Computed values

When substitutional As (As_Sb) in A7 antimony (1 out of 32) is calculated with GGA-PBEsol (remark: doubtful), the density of states within about 0.4 eV of the Fermi level is 0.170 states/eV per atom.
We ran LDA on Sn3SiGe4 (P3m1) and found that its density of states within about 0.4 eV of the Fermi level is 0.086 states/eV per atom.
We ran rVV10 on trigonal NbWSe₃Te (P3m1, trigonal) (remark: doubtful) and found that its density of states within about 0.4 eV of the Fermi level is 0.469 states/eV per atom.
When substitutional Sn on the W site (Sn_W) (site 1 of 2) in monoclinic ordered W₀.₂₅Mo₀.₇₅N (Cm, monoclinic) (1 out of 4) is calculated with PW91, the density of states within about 0.4 eV of the Fermi level is 0.387 states/eV per atom.
We ran GGA-PBE on hexagonal TiMoN₂ (P6̄m2, hexagonal) and found that its density of states within about 0.4 eV of the Fermi level is 0.330 states/eV per atom.
We ran r²SCAN on the neutral Ba vacancy (V_Ba) in cubic BaHg (Pm3̄m, cubic) (32-atom supercell) and found that its density of states within about 0.4 eV of the Fermi level is 0.808 states/eV per atom.
When Au2CuSn3 (P-31m) is calculated with revPBE+D3(BJ), the density of states within about 0.4 eV of the Fermi level is 0.344 states/eV per atom, the shear modulus (Hill average) is 29.73 GPa, the Young's modulus (Hill average) is 80.45 GPa, the elastic constant C11 is 117.8 GPa, the elastic constant C12 is 83.27 GPa and the elastic constant C13 is 61.51 GPa.
We ran GGA-PBEsol on substitutional Hf on the Sc site (Hf_Sc) in CsCl-type ScRu (1 out of 16) and found that its density of states within about 0.4 eV of the Fermi level is 0.819 states/eV per atom.
We ran SCAN on Si2CGe (P3m1) and found that its density of states within about 0.4 eV of the Fermi level is 0.133 states/eV per atom.
We ran PBE+D3(BJ) on substitutional Bi on the Pt site (Bi_Pt) in trigonal PtSSe (P3̄m1, trigonal) (1 out of 8) and found that its density of states within about 0.4 eV of the Fermi level is 0.260 states/eV per atom.
We ran GGA-PBEsol on the neutral Mo vacancy (V_Mo) in orthorhombic TaMo (Cmmm, orthorhombic) (32-atom supercell) and found that its density of states within about 0.4 eV of the Fermi level is 0.786 states/eV per atom.
We ran GGA-PBE on the neutral S vacancy (V_S) in cubic Ta₅AuS (F4̄3m, cubic) (28-atom supercell) and found that its density of states within about 0.4 eV of the Fermi level is 0.614 states/eV per atom.
We ran GGA-PBEsol on substitutional In on the Sn site (In_Sn) in tetragonal Sn₂CGe (P4̄m2, tetragonal) (1 out of 16) and found that its density of states within about 0.4 eV of the Fermi level is 0.232 states/eV per atom.
We ran GGA-PBE on the neutral Ba vacancy (V_Ba) in hexagonal ordered Ba₀.₅Sr₀.₅ZnGe (P6̄m2, hexagonal) (24-atom supercell) and found that its density of states within about 0.4 eV of the Fermi level is 0.415 states/eV per atom.
We ran GGA-PBE on substitutional Al on the As site (Al_As) in lautite (CuAsS) (Pnma, orthorhombic) (1 out of 8) and found that its density of states within about 0.4 eV of the Fermi level is 0.165 states/eV per atom.
We ran r²SCAN on MgZn2-type ZrRu₂ and found that its density of states within about 0.4 eV of the Fermi level is 0.950 states/eV per atom.